MgRh2Te4 (C2/m), spin-paired calculation by r²SCAN+rVV10 => E_form -0.43 eV per atom